Calculated properties

Formula & Case & Functional & Remark & Mean energy of the second-lowest Ta d level in the conduction band (above the valence band edge) [eV] & Bottom of the second-lowest Ta d level in the conduction band (above the valence band edge) [eV] & Top of the second-lowest Ta d level in the conduction band (above the valence band edge) [eV] & Filling of the second-lowest Ta d level in the conduction band [%] & Share on Ta of the second-lowest Ta d level in the conduction band [%] \\
\hline
tantalum-doped SnO$_2$ (P42/mnm) with [Ta_Sn] = 8.6×10²⁰ cm⁻³ (3.12% of that sublattice) & neutral dopants in a periodic supercell, undoped r2SCAN lattice parameters, without SOC & r2SCAN & not checked against measurements & 4.37 & 4.16 & 4.52 & 0.0 & 64 \\